Task: estimate the scalar-relativistic Hartree-Fock result for the Cl + Ar system (two neutral atoms in free space) (lowest-energy electronic solution found, vs. two non-interacting atoms) (remark: not checked against measurements).
Answer: interaction energy (2.8 Å apart) 0.234 eV and interaction energy (3 Å apart) 0.118 eV